Simulation summary

Formula & Symmetry & Case & Functional & E_form [eV] \\
\hline
monoclinic Hf3Zr2C2N3 & Cm & neutral Hf-site vacancy (V_Hf) (site 3 of 3), 30-atom supercell, referenced to the pure elements & GGA-PBE & 4.40 \\